Computed values

CoRhZrTe6 [P21/m] was studied in r²SCAN+rVV10 (remark: the magnetic order is undecided), where its largest atomic moment equals 0.82 μB, its magnetisation equals 0.02 T, its size of the spin polarisation at Fermi level equals 39 % and its lead of parallel spins over the best other order equals 0.0 meV per magnetic atom. When Nb4Si (hexagonal) is measured, the density is 8.01 g/cm³ (theoretical density). Within DFT (r2SCAN), Nb4Si [R-3] (NSP calculation) is found to have a density of 7.86 g/cm³, a cohesive energy of 6.43 eV/atom and a states at Fermi level of 0.826 per eV per atom. Within DFT (r2SCAN), Re4Ir5B [P-6m2] is found to have a bulk modulus of 388 GPa. Within TASK, Cs5Ca10Br2Cl2F21 [C2/m] is found to have a calculated excess of the least direct gap over the band gap in TASK of 0.00 eV. Sr3Nb2As4 [Pnma] was studied in DFT (r2SCAN), where its formation energy equals -0.97 eV/atom. Within DFT (r2SCAN), GdCo3B2 [P6/mmm] is found to have a formation energy of -0.37 eV/atom. Within r²SCAN+U, NiGaF5 [C2] is found to have a net magnetic moment of 0.00 μB/atom. Sr2La4Al3Ti2WO18 [P-1] was studied in hybrid DFT (HSE06), where its formation energy equals -3.22 eV/atom. Within hybrid DFT (HSE06), NaSrMgBiTe [P4/nmm] is found to have a calculated least direct gap of 1.43 eV. KBa3La4V8O24 [P4/mmm] was studied in DFT (r2SCAN), where its largest atomic moment equals 1.02 μB, its magnetisation equals 0.00 T, its size of the spin polarisation at Fermi level equals 0.00 % and its lead of parallel spins over the best other order equals -44 meV per magnetic atom. Bi2CuInO6 [P-1] was studied in r²SCAN+rVV10, where its calculated least direct gap equals 0.54 eV. Within r²SCAN+U, BaNi2Cl6 [P-31m] is found to have a formation energy of -1.62 eV/atom.